First-principles data

At the DFT (r2SCAN) level, the (110) surface plane of Sr$_4$ZnIn$_3$ intermetallic (space group No. 123) (Sr$_4$ZnIn$_3$-terminated, with Sr$_4$ZnIn$_3$ beneath) shows a directionally averaged tensile surface stress of 0.3 N/m.
At the DFT (r2SCAN) level, H in an interstitial position adjacent to an Y dopant on an Al site in wurtzite AlN shows an E$_{bind}$ (($\mathrm{Y_{Al}}$–$\mathrm{H_{i}}$)[+] from $\mathrm{Y_{Al}}$[0] + $\mathrm{H_{i}}$[+], > 0 is attractive) of 0.79 eV and an E$_{bind}$ (($\mathrm{Y_{Al}}$–$\mathrm{H_{i}}$)[−] from $\mathrm{Y_{Al}}$[0] + $\mathrm{H_{i}}$[−], > 0 is attractive) of 0.45 eV.